Computed values

According to DFT-r2SCAN, Pt3SeS3Te2 (P3m1) has a DOS near EF (about ±0.4 eV) of 0.299 states/eV per atom.
According to BEEF-vdW, TiTaMn(110) surface (I4mm) (10.7 Å thick layer) has a WF of 4.59 eV.
According to PET-OMAD-S (machine-learned potential), Mg3Y3Pt2Al (P-62m) (remark: without LO-TO splitting) has a top zone-centre optical mode of 322 1/cm.
According to r²SCAN+D4, the (11-20) surface of RbK2Bi (P-6m2) (6.2 Å film) has an ionization potential (IP) of 2.00 eV.
At the DFT (LDA) level, the neutral Se_Pb defect in ordered PbSe0.5Te0.5 (I41/amd) (32-atom supercell, referenced to the pure elements) (remark: doubtful: it includes the strain energy of another functional's geometry) shows an energy of formation of 1.89 eV.
At the SG4 level, the Cd_Au defect in Pt3Au (C2/m) (1 out of 9) (remark: doubtful: it includes the strain energy of another functional's geometry) shows a substitution energy of -0.83 eV.
At the optB88-vdW level, Nb2Pt3S6Se4 (P3m1) shows a DOS near EF (about ±0.4 eV) of 0.309 states/eV per atom.
At the DFT-r2SCAN level, BaMgAsH (P4/nmm) shows a theoretical width of the largest electronic gap close to EF of 1.729 eV and a theoretical E_LUMO − E_HOMO of 1.729 eV.
According to DFT-HSE06, MgLa2(100) surface (Cmcm) (7.6 Å thick layer) (remark: doubtful: it includes the strain energy of another functional's geometry) has a surface formation energy of 0.80 J/m^2.
According to PBEsol+SOC, PtAuGa2 (P-3m1) has a DOS near EF (about ±0.4 eV) of 0.385 states/eV per atom.
At the TM level, Y8O3N3 (C222) (remark: doubtful: it includes the strain energy of another functional's geometry) shows an alloy formation enthalpy from the I4/mmm parent compounds Y4N3 and Y4O3 of -20.85 meV atom⁻¹.
According to DFT-r2SCAN, Ti3Al7(110) surface (C2/m) (15.0 Å thick layer) has a DOS near EF (about ±0.2 eV) of 0.461 states/eV per atom.
According to DFT-PBEsol, cadmium diarsenide(100) surface (Pna21) (10.3 Å thick layer) has an E_vac − E_CBM of 3.62 eV.
According to vdW-DF, ordered PtPd3As0.5P0.5 (Cm) has a DOS near EF (about ±0.4 eV) of 0.486 states/eV per atom.
At the DFT-r2SCAN level, TaCo4Al5(110) surface (P4/mmm) (4.0 Å thick layer) shows a mean NN distance of 2.449 Å, a film thickness (nucleus to nucleus) of 2.059 Å and a shortest interatomic distance of 2.413 Å.
According to DFT-PBEsol, the neutral Al_i defect in titanium monoaluminide (P3m1) (40-atom simulation cell, Al-rich chemical potentials) (remark: doubtful: a label or description may not fit the structure that was computed) has an energy of formation of 2.28 eV.
According to OFR2, the Sn_In defect in Pd2InO4 (C2/c) (1 out of 4) has a DOS near EF (about ±0.4 eV) of 0.202 states/eV per atom.
According to vdW-DF-C09, the (10-11) surface of Cu3Si2 (R-3m) (9.3 Å film) has a WF of 4.58 eV.
At the DFT-PBEsol level, the (100) surface of VMn2Al5 (I4/mmm) (5.7 Å film) shows a net magnetization of 0.74 μB per atom.
According to DFT-r2SCAN, HfTi2Sb(110) surface (Cmcm) (7.6 Å thick layer) has a mean NN distance of 2.794 Å, a film thickness (nucleus to nucleus) of 6.973 Å and a shortest interatomic distance of 2.673 Å.
According to BLYP, Hf6RhSn2 (P-62m) has a DOS near EF (about ±0.4 eV) of 0.869 states/eV per atom.
At the DFT-r2SCAN level, YScCu2(110) surface (P4/mmm) (4.7 Å thick layer) (remark: doubtful) shows a DOS near EF (about ±0.2 eV) of 1.013 states/eV per atom.
According to DFT-PBEsol, Sc2HfIn(110) surface (P4/mmm) (4.6 Å thick layer) has a DOS near EF (about ±0.2 eV) of 0.988 states/eV per atom.
At the SCAN+rVV10 level, the neutral V_Br defect (20-fold site) in AgBi3O4Br2 (Amm2) (30-atom supercell, referenced to the pure elements) (remark: doubtful: it includes the strain energy of another functional's geometry) shows an energy of formation of 3.50 eV.
According to PBEsol+D3(BJ), Mg3ZnIn(110) surface (C2/m) (8.1 Å thick layer) has a WF of 3.54 eV.
According to DFT-HSE06, silver mercuric iodide(101) surface (I-42m) (17.0 Å thick layer) has a mean NN distance of 2.805 Å, a film thickness (nucleus to nucleus) of 16.38 Å and a shortest interatomic distance of 2.755 Å.
At the WC level, the neutral Sn_In defect in Sr3PtIn3Sn2 (P31m) (27-atom supercell, referenced to the pure elements) (remark: doubtful: it includes the strain energy of another functional's geometry) shows an energy of formation of -0.10 eV.
According to DFT-HSE06, Zr6RuSe2 (P-62m) has a formation energy per atom of -0.83 eV atom⁻¹.
At the DFT-HSE06 level, Ti2InN MAX phase(10-10) surface (5.3 Å thick layer) shows a WF of 4.03 eV.
According to HISS, Ca2Pt4Zn3Sn (P-4m2) has a DOS near EF (about ±0.4 eV) of 0.275 states/eV per atom.
At the DFT-PBEsol level, the (010) surface of BaBi2O6 (Fddd) (6.1 Å film) shows an ionization potential (IP) of 6.17 eV.
According to DFT-r2SCAN, the Co_Cr defect in Cr2Hf2C3 (P-1) (1 out of 10) (remark: doubtful: it includes the strain energy of another functional's geometry) has a substitution energy of 0.60 eV.